DFT results

oxygen vacancy in a metal-insulator-metal structure with amorphous Al$_{2}$O$_{3}$ and Ru(0001) electrodes, interface 1, a-Al$_{2}$O$_{3}$ side, 5.4 Å from the electrode's surface plane, site bonded to 3 Al, 10.5×10¹³ /cm² by r²SCAN (remark: one site in one model; only metastable here; includes a wider rearrangement of the stack; not checked against measurements) -> formation energy at the Fermi energy of the electrode, using the O$_{2}$ molecule as the chemical potential reference 6.54 eV, energy cost of moving oxygen from this site to an interstitial site deep in the electrode (negative when favourable) 7.48 eV, O transfer energy from this site to the nearer interface (negative = favourable) 3.42 eV
TiSi2 (space group Fddd), Ag migration by the interstitial mechanism, axes a < b < c by r²SCAN (remark: not checked against measurements) -> E$_{m}$ along [110] 0.57 eV, E$_{m}$ (3D) 0.70 eV, dissolution energy of Ag at the rate-limiting saddle point (reference: bulk silver) 4.79 eV
NiAl(110) with 6.5 Cl per nm² on the terrace, etch step *NiCl + *Cl → NiCl2(g) (the Ni is an adatom, and takes Cl from the terrace), 0.92 nm² supercell by rev-vdW-DF2//r²SCAN+rVV10 (remark: not checked against measurements; the open-shell product is less sure) -> largest cumulative energy rise from any state to a later one on the reaction and desorption pathway 3.03 eV
an adlayer of atomic I on Co(0001), 0.85 nm² cell by rev-vdW-DF2 (remark: not checked against measurements) -> ΔE$_{f}$ per adsorbate at 1.2 nm^-2 vs. I2(g), mean -2.14 eV, ΔE$_{f}$ per adsorbate at 2.4 nm^-2 vs. I2(g), mean -2.13 eV, ΔE$_{f}$ per adsorbate at 3.5 nm^-2 vs. I2(g), mean -2.14 eV, ΔE$_{f}$ per adsorbate at 4.7 nm^-2 vs. I2(g), mean -2.15 eV, ΔE$_{f}$ per adsorbate at 5.9 nm^-2 vs. I2(g), mean -1.95 eV, ΔE$_{f}$ per adsorbate at 7.1 nm^-2 vs. I2(g), mean -1.75 eV
InGaZnO$_{4}$ (amorphous), In atom (bonded to 5 O; 2.50 Å from the defect) at interstitial H (charge +1; as a hydroxyl; nearest metals In at 2.5 Å, Ga at 2.5 Å, Zn at 2.5 Å, In at 2.5 Å and In at 3.0 Å) by HSE06 on r²SCAN geometries (remark: such values missed their lab check, which had only other elements; a learned potential made the glass; the sign means little, as η is near 1) -> ¹¹⁵In NMR quadrupolar coupling parameter C_Q -329 MHz
pristine (110) facet of W, ordered monolayer of the alkyne C12H5F17 (R-C≡CH → RCC* + ½ H2, R = 1H,1H,2H,2H-perfluorodecyl), packing density 3.54 molecules/nm², 1 per supercell by rev-vdW-DF2 (remark: this kind of calculation missed its lab check; such changes were mostly too negative) -> overlayer-induced change in work function ΔW 0.57 eV
step with initial state cyclo[CH(O)CHCHCHCH]* and final state CHCHCHCH(CH)O* on Mo (111) by rev-vdW-DF2 (remark: this method missed its lab check) -> reaction barrier measured from the adsorbed reactant 0.95 eV
gaseous GaMe2(AsH3)⁻, singlet, anion of: (arsine)dimethylgallium by B2GP-PLYP-D3(BJ)//ωB97X-D3(BJ) -> singlet–triplet electronic energy gap (E$_{T}$ − E$_{S}$) 0.65 eV